First-principles data

rev-vdW-DF2 gives CF2O adsorbed on Co(0001) a shortest bond from adsorbate O to surface Co of 2.02 Å, a shortest bond from adsorbate C to surface Co of 1.94 Å, a O-C bond length within the adsorbate of 1.36 Å and a C-F bond length within the adsorbate of 1.38 Å.
rev-vdW-DF2 predicts that Co(CO)3(NO) adsorbed on Co/Si-terminated CoSi(100) precovered with 6.8 Cl per nm² (1.17 nm² cell) (remark: the surface itself rearranges; a bond is so stretched that an adsorbate may be little more than its pieces; the layer rearranges into a higher form than its reference, and a lower one may exist) has a shortest bond from adsorbate O to surface Co of 1.99 Å, a longest C-O bond length within the adsorbate of 1.16 Å, a Co-C bond length within the adsorbate of 1.76 Å, a Co-N bond length within the adsorbate of 1.93 Å and a N-O bond length within the adsorbate of 1.56 Å.